DFT results

Task: estimate the SevenNet-0 (machine-learned potential) result for AlW (P4/mmm) (remark: without LO-TO splitting).
Answer: maximum zone-center phonon frequency (no LO-TO splitting) 291 cm-1

Task: estimate the GFN1-xTB (tight binding) result for Ga3BP4 (Pmm2).
Answer: frequency of the lowest Γ-point optical mode (negative values denote imaginary frequencies) 81.36 cm-1

Task: estimate the LDA result for InAl2SbAs2 (P3m1).
Answer: frequency of the lowest Γ-point optical mode (negative values denote imaginary frequencies) 44.77 cm-1

Task: estimate the r²SCAN result for Cu3AuMg4 (P4/mmm).
Answer: theoretical density 6.382 g/cm3, average distance from each atom to its closest neighbor 2.725 Å, lattice parameter along the a axis 4.430 Å, c-axis lattice parameter 6.427 Å and average Au-site bond length (8 nearest neighbors) 2.760 Å